Simulation summary

| Crystal | Symmetry | Case | Theory | E_vac − E_F [eV] |
|---|---|---|---|---|
| Ti3MnFe2(001) surface | P4/mmm | outermost layer Mn, subsurface Ti | r2SCAN meta-GGA | 3.55 |
| Zr4Cr4Si7(100) surface | I4/mmm | outermost layer Zr2Si6, subsurface Si | r2SCAN meta-GGA | 4.23 |
| Sc8Se(0001) surface | P-62m | outermost layer 5 Sc, subsurface Sc3Se | r2SCAN meta-GGA | 3.15 |
| MgMnIn4Se8(0001) surface | R3m | outermost layer 1.5 Se (out of 4 Se), subsurface In | r²SCAN+rVV10 | 5.77 |
| Ti4C3O(01-18) surface | R-3m | outermost layer Ti4C3O, subsurface Ti4C3O | r2SCAN meta-GGA | 3.43 |
| LaRhIrGe2(001) surface | P4/nmm | outermost layer Ge, subsurface 2 Rh | r2SCAN meta-GGA | 4.97 |
| PtSi3P2(20-3) surface | P1 | outermost layer SiP, subsurface PtSi2P | r2SCAN meta-GGA | 4.95 |
| Y2FeGaC | P4/mmm | (001) surface, ending in Y2C over FeGa | r2SCAN meta-GGA | 2.93 |
| D03-ordered Fe3Al(100) surface | - | outermost layer 2 Fe, subsurface FeAl | r2SCAN meta-GGA | 3.95 |
| Ti3O2(0001) surface | R-3c | outermost layer O, subsurface 3 Ti | r2SCAN meta-GGA | 4.46 |
| Y6P2TeSe3(001) surface | C2/m | outermost layer Y, subsurface Se | r2SCAN meta-GGA | 3.27 |
| ZnMoN2 | P63mc | (10-10) surface, ending in ZnMoN2 over ZnMoN2 | r2SCAN meta-GGA | 4.81 |
| Ba2InSn(100) surface | P2_1/m | outermost layer Sn, subsurface Ba | r2SCAN meta-GGA | 2.94 |
| Ta3S5(01-1) surface | P1 | outermost layer 5 S, subsurface 5 Ta, 5 S and Ta | r2SCAN meta-GGA | 5.94 |
| Ba8NiPdAu2 | P2/m | (001) surface, ending in half a plane of Au over 2 Ba | r2SCAN meta-GGA | 2.85 |
| Ca3Pd2Ag(103) surface | P4/mmm | outermost layer Ca3Pd2Ag, subsurface Ca3Pd2Ag | r2SCAN meta-GGA | 2.84 |